formula	space group	case	functional	result
Ca3Mn2WO9	P21/c	-	r2SCAN+U	atomic volume 11.4 Å^3/atom
LiIn2PS2	I-4m2	-	r2SCAN+rVV10	bulk elastic modulus 50 GPa
WC-type hafnium monosulfide	-	-	r2SCAN, with independent particles	film extinction coefficient at 365 nm 2.35; Re(ñ) of the film at 365 nm 2.75
Ca5VO6	C2/m	temperature: 300	HSE06	HSE06-BTE ratio of four-phonon to total scattering for heat-conducting modes at room temperature 7.5 %; mean free path above which phonons carry half of the heat at room temperature (Boltzmann transport, HSE06) 41.0 nm